{"compound": "OH-terminated α-cristobalite SiO2(101) with 4.9 single Si-OH groups per nm²", "system": "band of the O-H stretch of hydrogen-bonded OH bonded to Si (the lower in wavenumber of 2 such; one mode per cell) at the reacting site before the step In-O-H* + HfCl4 → In-O-HfCl3* + HCl (earlier: InMe3 binds at O-H and loses Me as CH4, then H2O replaces the grafted group's Me with OH, releasing CH4 (twice)), 1.6 nm² cell", "method": "r²SCAN+rVV10", "remark": "such values missed their lab check in r2SCAN+rVV10", "harmonic frequency ω [cm^-1]": 3330, "harmonic wavenumber after deuteration (H → D) [cm^-1]": 2432}